Ag15AuIn4 intermetallic (space group P4/mmm, #123) by DFT (r2SCAN) => average imaginary part of the interband relative permittivity (800–2500 nm) 34
Mo2IrPt intermetallic (space group Pmm2, #25) by DFT (r2SCAN) => average imaginary part of the interband relative permittivity (800–2500 nm) 39
SrPd11Si (strontium palladium silicide) (space group C2/m, #12) by DFT (r2SCAN) => average imaginary part of the interband relative permittivity (800–2500 nm) 45
TiVMnN (titanium vanadium manganese nitride) (space group I4mm, #107) by DFT (r2SCAN) => average imaginary part of the interband relative permittivity (800–2500 nm) 26
LaNiCuSi2 (lanthanum nickel copper silicide) (space group I-4m2, #119) by DFT (r2SCAN) => average imaginary part of the interband relative permittivity (800–2500 nm) 19
La2Pt4B (lanthanum platinum boride) (space group P2_1/m, #11) by DFT (r2SCAN) => average imaginary part of the interband relative permittivity (800–2500 nm) 35
LaSc2Ga6 (space group P6/mmm) by DFT (r2SCAN) => average imaginary part of the interband relative permittivity (800–2500 nm) 16
LaPt4Zn intermetallic (space group P-6m2, #187) by DFT (r2SCAN) => average imaginary part of the interband relative permittivity (800–2500 nm) 41
Cu4Au3Al intermetallic (space group Immm, #71) by DFT (r2SCAN) => average imaginary part of the interband relative permittivity (800–2500 nm) 55
Y2RhIrGe2 (yttrium rhodium iridium germanide) (space group Pmc2_1, #26) by DFT (r2SCAN) => average imaginary part of the interband relative permittivity (800–2500 nm) 25
Cu3Au4Al2 intermetallic (space group C2/m, #12) by DFT (r2SCAN) => average imaginary part of the interband relative permittivity (800–2500 nm) 42
LuOs2Al10 (space group Cmcm) by DFT (r2SCAN) => average imaginary part of the interband relative permittivity (800–2500 nm) 30